DFT results

[r²SCAN] Al2 Ga1 In1 N4 (P4̄2m), Zn dopant on a Ga site, (001)-oriented, in-plane biaxial strain of +1%, 1 of 4 sites doped: substitution energy = 2.52 eV
[PBE] B3 N2 P1 (Cm), Si dopant on a B site (site 4 of 6), 1/18 substitution: calculated gap between filled and empty levels = 0.000 eV
[PBEsol] Ge2 S2 Se1 Sn2 Te1 (Pm) (remark: doubtful: it includes the strain energy of another functional's geometry): energy of mixing from Sn2Ge2Se3Te and Sn2Ge2S3Te in the Pm structure = 2.751 meV/atom
[PBE] In3 N6 Sc2 Y1 (P3m1), C dopant on a N site (site 1 of 6), 1/18 substitution (remark: doubtful): net spin moment of the cell = 0.219 μB, largest spin moment on one atom = 0.070 μB
[LDA] FeIn2S4 (I41/amd), O substituting for S, 1 in 16: density of states within about 0.4 eV of the Fermi level = 0.406 states/eV per atom, spin polarisation near the Fermi level = -84.41 %, net spin moment of the cell = 16 μB, largest spin moment on one atom = 3.371 μB
[revPBE] ordered Hf₀.₆Zr₀.₄N (C2/m), C dopant on a N site (next to 6 Hf), 1/15 substitution: density of states within about 0.4 eV of the Fermi level = 0.293 states/eV per atom
[PBE+D3(BJ)] AuI (P42/ncm), sheet, 2 layers: mean distance to the nearest neighbour = 2.665 Å, height between the outermost atoms = 11.41 Å, mean spacing of the layers = 6.997 Å
[WC] tantalum monophosphide (TaP) (P6̄m2), (112̄0) face, film thickness 11.5 Å: work function = 4.22 eV